Calculations on a Mn substitutional on Cd in CdCN2 (cadmium carbodiimide) [R-3m] (doped with 25% manganese) with mBJ yield a net spin magnetic moment per cell of 5 μ_B and a maximum local spin moment of 4.498 μ_B.

With WC, we obtain for Cs3KV4N8 [P-4m2] a me* of 0.20 m_0.

Calculations on a neutral interstitial H atom in Ag5Al3 [Cm] (Ag-rich case, periodic cell with 32 atoms) with SG4 (remark: doubtful: it includes the strain energy of another functional's geometry) yield a defect formation enthalpy ΔHf of 0.7 eV.

Calculations on Rb3KGa4H4 [Pm] with r²SCAN yield a Rb–neighbour distance averaged over the 4 closest atoms of 2.854 angstrom.

Calculations on a neutral Zr vacancy defect in Mg3Zr [P4/mmm] (supercell size: 48 atoms) with r²SCAN yield an avg. 1NN radial relaxation around the defect (+ outward, − inward) of -0.010 angstrom and a maximum host-atom displacement Δr_max of 0.065 angstrom.

With r²SCAN, we obtain for a neutral Pd vacancy defect in Co2PdNi [I-4m2] (supercell size: 32 atoms) a density of states within about 0.4 eV of the Fermi energy of 0.862 states/eV per atom, a spin polarisation near the Fermi level of -69.60 %, a net spin magnetic moment per cell of 39.5 μ_B and a maximum local spin moment of 2.123 μ_B.

Calculations on a (010) slab of Ca3Pt4Si2 [C2/m] (6.4 Å slab) with HSE yield a calculated E_gap of 0.0 eV.

Calculations on Sn6CuAg5 [R-3] with HSE yield a calculated E_gap of 0.0 eV.